Simulation summary

We ran HSE06-D3(BJ)//r2SCAN+rVV10 on a neutral C atom on Si's site in H/Si(001)-(2×1) with ε∥ = −1.5% (2.29 nm² simulation cell) (remark: r2SCAN+rVV10 missed its lab check) and found that its E(top layer) − E(layer 9) is -0.92 eV, its second-layer (first subsurface layer) segregation energy, referenced to the ninth layer, negative if favourable is -0.54 eV, its segregation energy from layer 9 to layer 3 (between dimer rows), negative if favorable is 0.37 eV, its E_seg, 9th → 3rd layer, under a dimer row (negative if favorable) is -0.60 eV, its energy of the atom in the fourth layer between the dimer rows relative to the ninth layer is 0.27 eV and its energy of the atom in the fourth layer under a dimer row relative to the ninth layer is -0.45 eV.